compound & space group & case & theory & remark & result \\
\hline
tetragonal HfTaIn4 & P4/mmm & -2% biaxial strain in the (001) plane & hybrid DFT (HSE06) & without LO-TO splitting & ω_max(Γ) 168 cm-1 \\
MgAl2GeN4 & Pm & - & DFT-PBEsol & - & mean atomic volume 11.1 Å^3/atom \\